{"compound": "Ta4GaAlC2", "space_group": "P-6m2", "method": "DFT-r2SCAN", "density [g/cm³]": 12.34, "energy above competing phases [meV/atom]": 4, "cohesive energy [eV/atom]": 7.27, "states at Fermi level [per eV per atom]": 0.34}